We ran PBEsol+DMFT at 600 K with a fixed double counting, paramagnetic on Sn5Rh3Th2 [No. 36] and found that its band gap of the paramagnetic state from DMFT is 0.0 eV, its mass enhancement m*/m from DFT+DMFT is 1.04, its Sommerfeld constant per formula unit calculated within DMFT is 8.0 mJ/(mol K²), its instantaneous local moment (DFT+DMFT) is 1.192 Bohr magnetons and its long-time μ_loc (DMFT) is 0.03 Bohr magnetons.
When Os5Mn3 [No. 65] is calculated with r2SCAN, the calculated density is 17.04 g/cm³, the energy relative to the most stable decomposition products is 100 meV per atom, the cohesive energy is 6.27 eV per atom and the Fermi-level density of states is 0.76 per eV per atom.